DFT results

r2SCAN+rVV10 run on C dangling bond back-bonded to three Si atoms near the interface of SiO₂ on the polar faces of 4H-SiC (model 2), 0.8 Å into the 4H-SiC from interface 2, the C face, (000-1), of 4H-SiC against SiO2, total charge 0, reaction: C• + H2 → C-H + H (remark: one path at one site in one model; the same calculation in HSE06 missed its lab check) finished: initial-state energy relative to the isolated neutral dangling bond and gas-phase H₂ = 0.82 eV, TS energy referenced to the separated reactants, neutral dangling bond and gas-phase H₂ = 0.85 eV, final-state energy relative to the isolated neutral dangling bond and gas-phase H₂ = 0.63 eV, reaction energy ΔEr with non-interacting reactants and non-interacting products = 0.30 eV
HISS run on N dangling bond with three Ga back bonds close to the interface of HfO₂ on (0001) GaN, 1.2 Å into the GaN from interface 2, the N face, (000-1), of GaN against HfO2, total charge 0, reaction: N• + H2 → N-H + H (remark: one path at one site in one model; the released atom ends up bonded, not free; not checked against measurements) finished: initial-state energy relative to the isolated neutral dangling bond and gas-phase H₂ = 0.91 eV, TS energy referenced to the separated reactants, neutral dangling bond and gas-phase H₂ = 1.24 eV